First-principles data

Formula  Space group  Case  Theory  Remark  Result
amorphous In-Ga-Zn-O (In:Ga:Zn = 1:1:4)  -  O atom (bonded to 1 In, 1 Ga and 2 Zn at 1.86 to 2.40 Å), melt-quench model no. 6, without defects  r2SCAN with semicore states  such values missed their lab check; a learned potential made the glass  ¹⁷O quadrupolar coupling constant C_Q -3.31 MHz
TiN  Fm-3m  adsorbed atomic N on the (100) surface, unreconstructed, with the step along [010], on the vicinal (501) surface with terraces 10.5 Å wide, one N per 8.4 Å of step, with N at the step, bonded to 1 Ti of the step's foot and 1 Ti of the step's edge  PBEsol  -  vertical position with respect to the bulk-terminated step edge (positive upward) 0.01 Å; lateral distance from the unrelaxed step edge (positive towards the lower terrace) 1.85 Å; closest N-Ti contact 1.80 Å
Ge(111), with one H on each top Ge atom  -  etch step (*Ge)SiI3 + HCl(g) → *GeH + SiI3Cl(g) (HCl breaking the last Si-Ge back bond), 1.25 nm² cell  HSE06-D3(BJ)//r2SCAN+rVV10  not checked against measurements  pre-reaction adsorption energy (negative = favorable) -0.27 eV; relative energy of the separated products (separated reactants = 0) 0.28 eV; ΔE (separated reactants → adsorbed products) -0.32 eV; E_des of the gaseous product 0.61 eV
ferroelectric orthorhombic HfO2  -  Si_{Hf}–C_{O} pair, charge +1, at a 4-fold site of O, C1 symmetry, local vibrational mode: the highest of 4, an asymmetric O-C-Si stretch  r²SCAN  its lab check passed, but had no case like this  harmonic vibrational frequency shift on substituting ¹³C for the defect's ¹²C -24.0 cm-1; isotopic shift Δν in the harmonic approximation (³⁰Si relative to ²⁸Si at the Si atom of the defect) -3.4 cm-1; ¹⁶O → ¹⁸O isotope shift of the harmonic frequency for an O atom 1.44 Å from the defect C atom -10.9 cm-1
step in which adsorbed OCHCH2CO and adsorbed O react to give adsorbed OCCH2CO and adsorbed OH on Ir(100)  -  -  r2SCAN+rVV10//rev-vdW-DF2  the same calculation in rev-vdW-DF2 missed its lab check  energy barrier measured from the isolated adsorbed reactants 0.59 eV
PdSi  Pnma, no. 62  unsupported (010) film with a thickness of 1.21 nm, made, 7-layer slab  RPBE on rescaled r2SCAN geometries  not checked against measurements  excess energy with respect to bulk at 0 K 0.175 eV atom⁻¹; surface excess energy based on nominal area at 0 K 1.12 J/m^2
cyclo-CH2CH2CH2CH2CH2CH2CH2CH adsorption structure on Rh(100)  -  -  r2SCAN+rVV10//rev-vdW-DF2  the same calculation in rev-vdW-DF2 missed its lab check  formation energy relative to CH4(g) and H2(g) 5.55 eV
α-quartz SiO2  P3_221, no. 154  Ga_{Si}–As_{Si} pair, charge -1, spin 1/2, about C1 symmetry, nucleus: Si with 4 O at 1.60 to 1.63 Å, 2.96 Å from the atom with the most spin  r2SCAN on HSE06 geometries  this charge is never the stable one; the isotropic part lacks core polarization  A_iso(²⁹Si) 12.9 MHz; ²⁹Si dipolar hyperfine coupling T (A∥ = a_iso + 2T) -0.56 MHz
GaAs  F-43m, no. 216  ordered substitutional alloy with Se occupying 1/8 of the As sites, electrically neutral F-43m cell of Ga8As7Se, tensile test along [111], fully relaxed apart from the imposed strain  r²SCAN  on a k-mesh that may miss the band edges  theoretical Eg at a tensile strain of 12.5% (highest filled to lowest empty state, 0 if the impurity supplies carriers) 0.00 eV; theoretical Eg at a tensile strain of 13.2% (highest filled to lowest empty state, 0 if the impurity supplies carriers) 0.00 eV; theoretical Eg at a tensile strain of 13.8% (highest filled to lowest empty state, 0 if the impurity supplies carriers) 0.00 eV; theoretical Eg at a tensile strain of 14.4% (highest filled to lowest empty state, 0 if the impurity supplies carriers) 0.00 eV; theoretical Eg at a tensile strain of 15% (highest filled to lowest empty state, 0 if the impurity supplies carriers) 0.00 eV
polar o-phase (Pca21) Hf0.5Zr0.5O2 (001) layer between two grounded Si-terminated CoSi2 (001) contacts  -  8 cation planes thick, ordered alloy, fluorite-type CoSi2 strained to fit the film, abrupt single-domain model, polarization counted from cubic fluorite, with 1 O added for each outermost cation at its top interface, polarized toward the top interface  r2SCAN+rVV10  not checked against measurements  average out-of-plane polar cation–anion displacement in the bulk 0.29 Å
SiO2 on the polar faces of GaN  -  O atom (bonded to 2 Si at 1.61 Å with an angle of 173°; 3.1 Å from the defect's centre; 2.5 Å into the amorphous SiO2 from the interface at the Ga face (0001) of GaN) at a Ga dangling bond (backed by three N) with added F (charge 0; at the interface at the Ga face (0001) of GaN) in a stack  PBEsol ΔSCF on HSE06 geometries  atoms' shifts narrowly missed their lab check; one small model of the interface  ΔBE(O 1s) vs. the interior mean of defect-free amorphous SiO2 -0.68 eV; initial-state part of ΔEB(O 1s) w.r.t. the mean EB of interior sites in amorphous SiO2 with the defect absent -0.46 eV; final-state term in ΔEB(O 1s), taking the interior mean of the defect-free amorphous SiO2 as zero -0.22 eV
wurtzite GaN  P6_3mc, no. 186  Va_{Ga}–Zn_{Ga} pair, total spin moment of 3 μB in the -1 charge state and 2 μB in the -2 charge state  HISS  the spin is unsure; the pair isn't bound at some charges; such values missed their lab check  energy released on relaxing charge state -1 from the equilibrium geometry of charge state -2 to its own 0.68 eV; mean number of phonons emitted (Huang–Rhys factor) on relaxing in charge state -1 from the charge -2 geometry 16; effective phonon frequency ħΩ for charge state -1 in the -1/-2 configuration coordinate diagram 37 meV; energy released on relaxing charge state -2 from the equilibrium geometry of charge state -1 to its own 0.72 eV; mean number of phonons emitted (Huang–Rhys factor) on relaxing in charge state -2 from the charge -1 geometry 16; effective phonon frequency ħΩ for charge state -2 in the -1/-2 configuration coordinate diagram 39 meV
the first intermediate in the aqueous cleavage of the Si-O bond of Si(NH2)3-OSiH3 (a cluster model of silicon oxynitride) by H2F3⁻  -  3 further explicit waters, etchant at 1 mol/L, associative path; at this point: adduct  B3LYP-D4/C-PCM  -  internuclear distance of the scissile Si–O bond to the leaving group 1.678 Å; Si-F bond length (entering group) 1.724 Å; ∠(new bond, bond to LG) 93 degrees
GaAlSb2  P-4m2, no. 115  Ti_{Ga}, atomically ordered alloy, each species in equilibrium with its pure elemental phase  HSE06  a hybrid suits this metal reservoir poorly; not checked against measurements  E_form (EF at midgap) 0.75 eV; ground-state defect charge for EF − EV = Eg/2 0.00 e; formation energy at the VBM for charge state 0 0.75 eV; formation energy at the VBM for charge state -1 1.47 eV
4H-SiC(000-1), with one H on each top C atom, after adsorbing 2.0 HCl per nm²  -  0.98 nm² cell  RPBE//r2SCAN+rVV10  a rebuilt layer, which a real surface needn't reach; on the hexagonally stacked one of this polytype's two terraces; r2SCAN+rVV10 missed its lab check on level shifts  vacuum-level shift ΔE_vac from the unmodified surface, with the slab-interior potential as reference 1.29 eV
wurtzite AlN  -  Sc_{Al}–S_{N} pair, charge 0, spin 1/2, about Cs symmetry, nucleus: S with 3 Al at 2.19 Å and 1 Sc at 2.39 Å, part of the defect, 2.39 Å from the atom with the most spin  HSE06  the isotropic part lacks core polarization  ³³S Fermi contact hyperfine coupling -12.0 MHz; anisotropic ³³S hyperfine parameter b (A∥ = a + 2b) -0.48 MHz
β-Si3N4(0001) bearing 6.0 OH and 6.0 NH per nm², following the adsorption of 2.7 HCl per nm²  -  removal of one surface atom as SiCl4(g), 1.50 nm² surface cell  HSE06//r2SCAN+rVV10  not checked against measurements; a rebuilt layer, which a real surface needn't reach; an upper bound; the starting surface has a lower form  removal energy at the easiest site found, with any ligands taken from the surface 4.43 eV
Ga vacancy near the interface of SiO2 on the polar faces of Al0.25Ga0.75N  -  depth 3.9 Å in Al0.25Ga0.75N, interface 2 = N-polar (000-1) Al0.25Ga0.75N meeting SiO2, 4 N nearest neighbours  HSE06  one site in one model; a metastable level; the defect moves or rebonds away from this site; a broken-symmetry spin state; this method missed its lab check  Et − Ev (+2/+1), Al0.25Ga0.75N 1.99 eV; depth of the (+2/+1) level below the Al0.25Ga0.75N conduction band minimum 1.73 eV; (+2/+1) charge transition level above the VBM of amorphous SiO2 2.92 eV; CTL (+2/+1) depth below the a-SiO2 CBM 4.55 eV
substitutional Ga on the Si site near the interface of Si3N4 on the polar faces of GaN  -  4.0 Å into the amorphous Si3N4 from interface 1, the Ga face, (0001), of GaN against Si3N4, at a site bonded to 4 N, Fermi level at the VBM of GaN, against α-Ga and Si  HSE06  one site in one model; a hybrid's energy for a metal is a doubtful reference; not checked against measurements  formation energy of the 0 charge state 4.12 eV; formation energy of the -1 charge state 4.95 eV
elementary reaction Ta(CH3O)5* + H* → Ta(CH3O)4* + CH3OH* on ε-TaN(10-11) with N termination  -  -  harmonic transition-state theory on rev-vdW-DF2  this method missed its lab check on barriers; the saddle is only one stage's, and another may be higher; DFT didn't follow the whole path  log10 of the forward rate constant in s⁻¹ at 200 °C, per site at unit coverages -9.9; log10 of the forward rate constant in s⁻¹ at 300 °C, per site at unit coverages -5.7; log10 of the forward rate constant in s⁻¹ at 400 °C, per site at unit coverages -2.8; log10 of the site-normalized backward rate constant in s⁻¹ at unit coverages, 300 °C -1.4
hydroxylated anatase TiO2(001), with 4.7 terminal OH per nm²  -  surface Ti atom (bonded to 5 O, and to Br of the adsorbate; 1.6 Å below the adsorbate-free surface's top heavy atom; one of 4 alike) beside intact adsorbed HfBr4, coverage 0.78 per nm²  PBEsol ΔSCF on r2SCAN+rVV10 geometries  its lab check passed, but had no case like this; the real surface's full reconstruction is left out; less sure, as electrons probably drifted into a level that the hole pulls down; less sure for a transition metal in a compound  Ti 2p3/2 BE shift from the substrate signal -0.47 eV
aqueous conversion of [Ce(C4H4O6)(OH)(H2O)4]⁺ (dodecahedral, singlet, ligand bound by 1 alcohol OH and 2 carboxyl O, protonated at alcohol O and coordinated alcohol O) to [Ce(C4H4O6)(OH)(H2O)4]⁺ (pentagonal bipyramidal, singlet, ligand bound by 1 alcohol O and 1 carboxyl O, protonated at alcohol O and carboxyl O)  -  ligand, in any protonation state: L-tartrate  r2SCAN-D4/SMD//B3LYP-D4 with no outer waters  not checked against measurements  change in standard Gibbs free energy at 25 °C 5.2 kJ mol⁻¹
non-crystalline Al2O3 bearing 7.2 fluorine atoms per nm²  -  etch step HBr(g) → Br (on 1 Al) + H (on 1 O), with the surface's O-Al and O-Al parted (HBr splitting its H-Br bond, starting over Al and O), 1.11 nm² surface cell  HSE06-D3(BJ)//r2SCAN+rVV10  a surface atom is also pulled from its site; one patch of a glass that a learned potential made; the surface is metastable, as it has a lower form  theoretical electronic gap of the thin slab model with surface-bound products, counting surface states 4.82 eV
transfer of a N(CH3)2 ligand from adsorbed Al(N(CH3)2)2(EtCp) to the Al-terminated NiAl(100) surface, leaving Al(N(CH3)2)(EtCp)*  -  -  RPBE//rev-vdW-DF2  an adsorbate's ring lies on the surface, and has nearly left its metal  barrier height from the adsorbed reactant to the transition state 0.76 eV
InP  F-43m, no. 216  brittle cleavage on a (110) plane containing an interstitial hydrogen layer, H sheet, 2.03 per nm² or 1 per 2 primitive cells of the plane, charge-balanced cell, separation between atomic planes 2.09 Å apart, outermost atoms In and P on either side  r²SCAN  -  decohesion stress at 0.25 Å opening without atomic relaxation 9.31 GPa; decohesion stress at 0.45 Å opening without atomic relaxation 12.3 GPa; decohesion stress at 0.61 Å opening without atomic relaxation 12.8 GPa; decohesion stress at 0.65 Å opening without atomic relaxation 12.8 GPa; decohesion stress at 0.9 Å opening without atomic relaxation 11.7 GPa; decohesion stress at 1.4 Å opening without atomic relaxation 7.34 GPa
amorphous-phase GeS2  -  reaction Ge-S + H2S → Ge-SH + H-S of one molecule with one Ge-S bond, one bond selected for low E_product, r = 2.42 Å, θ(Ge–S–Ge) = 89°, nearest neighbors of attacked Ge: 2 S, of leaving S: 2 Ge  PBE0-D3(BJ) on r2SCAN+rVV10 geometries  barely checked against measurements; a learned potential made the glass; probably about 0.2 eV too low, to judge by coupled cluster on molecules; leaves out any barrier to the bond's final parting  barrier height ΔE‡ relative to the infinitely separated molecule and glass 0.74 eV; activation barrier ΔE‡ referenced to the molecule's most stable precursor state at the bond 0.49 eV
a-HfO2-coated a-Al2O3  -  Hf atom (bonded to 5 O at 2.03 to 2.76 Å; 1.8 Å from the defect's centre; 0.5 Å into the amorphous HfO2 from the interface) at an O vacancy (charge -2; 0.5 Å into the amorphous HfO2 from the interface) in a stack  r2SCAN ΔSCF on HSE06 geometries  atoms' shifts narrowly missed their lab check; one small model of the interface; includes a wider rearrangement of the stack; the frozen core made Hf's shifts 21% too large in test molecules  ΔBE(Hf 4f) vs. the interior mean of defect-free amorphous HfO2 -1.02 eV
TiTaN2  I41/amd  Pt on Ti's site, an ordered alloy  PBEsol on r2SCAN geometries  not checked against measurements  dissolution energy of Pt with elemental bulk Pt and Ti as reference states 6.43 eV
SiH4* dissociation to SiH3* + H* on Cl/Mo(321) with 7.2 Cl atoms/nm²  -  surface cell area 1.11 nm²  harmonic transition-state theory on optB88-vdW//rev-vdW-DF2  the same calculation in rev-vdW-DF2 missed its lab check on clean surfaces' barriers  log10 of the site-normalized backward rate constant in s⁻¹ at unit coverages, 300 °C 0.8; decadic logarithm of the reactive sticking coefficient at 300 °C in the absence of blocking by the layer 0.0
clean Si(001)-2×1 covered by a two-atomic-layer Ge overlayer  -  neutral Bi atom on Si's site, 2.36 nm² surface cell  r2SCAN+rVV10  this method missed its lab check; may include the trapping of the dopant's carrier; the reference's carrier lies at the surface, so it depends on that one's depth  energy of the atom in the third layer between the dimer rows relative to the ninth layer -0.59 eV; energy change on moving the atom from the ninth to the fourth layer, between dimer rows -0.37 eV; segregation energy from the ninth to the fourth atomic layer (under a dimer row), negative if favourable -0.25 eV; ΔE_seg (L9 → L6), <0 favourable -0.17 eV
the reaction AlH2(CH2CHCH2)* → AlH2* + CH2CHCH2* on Al-terminated Ni2Al3(10-11)  -  -  harmonic transition-state theory on rev-vdW-DF2  this method missed its lab check on barriers; the barrier may be too low, as DFT didn't follow the whole path  log10 of the forward rate constant in s⁻¹ at 200 °C 9.5; log10 of the forward rate constant in s⁻¹ at 300 °C 10.1; log10 of the forward rate constant in s⁻¹ at 400 °C 10.6; log10 of the site-normalized backward rate constant in s⁻¹ at unit coverages, 300 °C 6.2; common logarithm of the reaction probability per molecule striking the surface from the gas at 300 °C 0.0
H_i in a-In-Nb-O (In:Nb = 5:1)  -  -  HSE06 (relaxed in HSE06)  a learned potential made the glass; not checked against measurements; the RPA puts such levels lower in energy; single trapped electrons weren't searched, and may be lower in hybrids; some of its traps are shallow in r2SCAN, and may ionise in a larger cell  SD of the (+1/-1) CTL over sites 0.25 eV; standard deviation among sites of the charge-state transition level (+1/-1), after any energetically downhill hop in either charge state 0.23 eV